- Au₅In in Cmmm, No. 65: DFT-r2SCAN reflectivity for light of wavelength 450 nm 56 %, reflectivity for light of wavelength 550 nm 67 %, reflectivity for light of wavelength 633 nm 76 %, reflectivity for light of wavelength 650 nm 77 %